Simulation summary

Task: estimate the DFT-LDA result for a neutral O vacancy (6-fold site) in Mg6TiO8 (space group No. 225) (supercell of 30 atoms).
Answer: computed maximum gap around the Fermi energy 1.481 eV and computed electronic gap between occupied and empty levels 1.106 eV

Task: estimate the r2SCAN meta-GGA result for CdHg3SSe3 (space group No. 38).
Answer: θ_D^el 153.4 K

Task: estimate the EAM (force field) result for Ta6Mo5Co (space group No. 71).
Answer: average volume per atom 16 Å³/atom

Q: What does HSE12+SOC give for the (010) surface of BiSO3F (space group P21/m) (14.2 Å film)?
A: The computed band-gap energy is 3.7 eV.